We ran r²SCAN+rVV10 on Al6AsP5 (P31m) and found that its bulk modulus B0 is 89 GPa.
We ran r²SCAN on BeGeB2N4 (I-4) and found that its bulk modulus B0 is 291 GPa.
We ran r²SCAN on Mg2Cr3N5 (P63/mmc) and found that its bulk modulus B0 is 224 GPa.
When Bi31MoAs16S31Cl (Pm) is calculated with r²SCAN+rVV10, the bulk modulus B0 is 38 GPa.
We ran r²SCAN on NaNi2AlO6 (C2/m) and found that its bulk modulus B0 is 78 GPa.
When Ca3Sc8In3Se8S8 (R-3m) is calculated with r²SCAN+rVV10, the bulk modulus B0 is 51 GPa.
We ran r²SCAN on ScSeS (C2/m) and found that its bulk modulus B0 is 70 GPa.
When Cu3ScO6 (Cmmm) is calculated with r²SCAN+U+rVV10, the bulk modulus B0 is 197 GPa.
We ran r²SCAN+rVV10 on CsAgHfSe2S (Pnma) and found that its bulk modulus B0 is 41 GPa.
When Nd3Cu2Sc(SO4)4(TeO3)4 (P1) is calculated with r²SCAN+U, the bulk modulus B0 is 51 GPa.
We ran r²SCAN+rVV10 on Ge2Se3 (R-3m) and found that its bulk modulus B0 is 40 GPa.
When Ta4Mo3Te14 (P-62c) is calculated with r²SCAN+rVV10, the bulk modulus B0 is 34 GPa.